Computed values

crystal & space group & case & method & remark & cell spin magnetic moment [μ_B] & largest local spin magnetic moment μ_spin [μ_B] \\
\hline
Zn3Se2Te & P3m1 & neutral Cu interstitial, 24-atom cell & DD-r2SCANH & doubtful & 0.000 & 0.000 \\